## HfAuCuAl (space group #216)
LDA results
average volume per atom: 16 Å³ per atom